Simulation summary

| compound | case | functional | remark | Ge(attacked)–S(leaving) distance [Å] | d(Ge–Cl) between the attacked atom and the Cl from the molecule [Å] | separation between the incoming molecule's Cl and the transferred H [Å] | S(leaving)–H(transferred) distance [Å] |
|---|---|---|---|---|---|---|---|
| GeS2 (amorphous) | reaction Ge-S + HCl → Ge-Cl + H-S of one molecule with one Ge-S bond, at one typical 2.21 Å bond of the attacked GeS4 unit, leaving S shared by 2 Ge with a bond angle of 98°, product-state values | r2SCAN+rVV10 | a learned potential made the glass; other bonds change too | 4.39 | 2.15 | 4.03 | 1.36 |